Simulation summary

platinum ditelluride (0001) (P-3m1) on a SrGd2O4(001) (Pnma) substrate
functional: r2SCAN+rVV10 with HSE06 band edges
remark: this method failed a lab check: a barrier's change between two metals on one substrate; 4f levels left out
Schottky barrier Φn: 2.96 eV
Schottky barrier Φp: 2.13 eV

dinickel silicide/silicon(100) metal-semiconductor junction, with interfacial Zr
functional: r2SCAN with HSE06 band edges
remark: this method failed its lab check
Schottky barrier Φn: 0.51 eV
Schottky barrier Φp: 0.61 eV

amorphous Si0.8Sc0.2O1.63N0.18 on monolayer WS2
functional: r2SCAN with hybrid band edges
remark: a learned potential made the glass; this method failed its lab check
electron tunneling barrier: 2.322 eV
hole tunneling barrier: 3.002 eV

ScPd3(100) (Pm-3m) on a silicon carbide (110) (F-43m) substrate
functional: r2SCAN+rVV10 with HSE06 band edges
remark: this method failed a lab check: a barrier's change between two metals on one substrate
Schottky barrier Φn: 0.84 eV
Schottky barrier Φp: 1.39 eV

dinickel silicide (001) (Pnma) on a tellurium dioxide (100) (P41212) substrate
functional: r2SCAN+rVV10 with HSE06 band edges
remark: this method failed a lab check: a barrier's change between two metals on one substrate
Schottky barrier Φn: 2.20 eV
Schottky barrier Φp: 1.92 eV

SrPd5(10-10) (P6/mmm) on an AgCd2GaS4(010) (Pmn21) substrate
functional: r2SCAN+rVV10 with HSE06 band edges
remark: this method failed a lab check: a barrier's change between two metals on one substrate
Schottky barrier Φn: 0.88 eV
Schottky barrier Φp: 1.34 eV

vanadium aluminum carbide (0001) (P63/mmc) on a ruthenium diantimonide (010) (Pnnm) substrate
functional: r2SCAN+rVV10 with HSE06 band edges
remark: this method failed a lab check: a barrier's change between two metals on one substrate
Schottky barrier Φn: -0.13 eV
Schottky barrier Φp: 0.65 eV

amorphous Si0.8P0.2O2.1 on 4H-SiC
functional: r2SCAN with hybrid band edges
remark: a learned potential made the glass; this method failed a lab check: barrier for electrons
electron tunneling barrier: 3.606 eV

Re(0001) on InTaO4(010) (wolframite structure)
functional: r2SCAN+rVV10 with HSE06 band edges
Schottky barrier Φn: 1.61 eV

NbIr(101) (P4/mmm) on an AlGaN2(100) (Pmc21) [wurtzite (11-20)] substrate
functional: r2SCAN+rVV10 with HSE06 band edges
remark: this method failed a lab check: a barrier's change between two metals on one substrate
Schottky barrier Φn: 1.89 eV
Schottky barrier Φp: 2.50 eV

carbon(0001) (P63/mmc) on a gallium nitride (110) (F-43m) substrate
functional: r2SCAN+rVV10 with HSE06 band edges
remark: this method failed a lab check: a barrier's change between two metals on one substrate
Schottky barrier Φn: 1.06 eV
Schottky barrier Φp: 1.95 eV
experimental value: C on GaN: Schottky barrier for electrons = 0.73 eV (transferred CVD graphene contact, zero bias, thermionic emission J-V-T), Schottky barrier for holes = 1.68 eV (film, 6.9e+17 carriers per cm³, p-type; CVD monolayer graphene contact annealed at 550 C; thermionic field emission fit, contact resistance vs temperature)

trivanadium silicide/CdZnTe2(001) metal-semiconductor junction
functional: r2SCAN with HSE06 band edges
remark: this method failed a lab check: a barrier's change between two contacts on one III–V crystal; this method failed a lab check: a barrier's change between two nitrides or other such compounds on Si or Ge
Schottky barrier Φn: 0.71 eV
Schottky barrier Φp: 0.76 eV

C2/m TaSb2(001) on Fd-3m Y2Ti2O7(110)
functional: r2SCAN+rVV10 with HSE06 band edges
remark: this method failed a lab check: a barrier's change between two metals on one substrate
Schottky barrier Φn: 0.51 eV
Schottky barrier Φp: 3.99 eV

cobalt monosilicide (100) (P213) on a ruthenium diselenide (100) (Pa-3) substrate
functional: r2SCAN+rVV10 with HSE06 band edges
remark: this method failed a lab check: a barrier's change between two metals on one substrate
Schottky barrier Φn: -0.15 eV
Schottky barrier Φp: 1.38 eV

YPd3/O-terminated diamond(111) metal-semiconductor junction
functional: r2SCAN with HSE06 band edges
remark: this method failed its lab check
Schottky barrier Φn: 4.15 eV
Schottky barrier Φp: 1.15 eV

LaPt2(111) (Fd-3m) on a barium nickelate (10-10) (P63/mmc) substrate
functional: r2SCAN+rVV10 with HSE06 band edges
remark: this method failed a lab check: a barrier's change between two metals on one substrate
Schottky barrier Φn: 0.73 eV
Schottky barrier Φp: 2.46 eV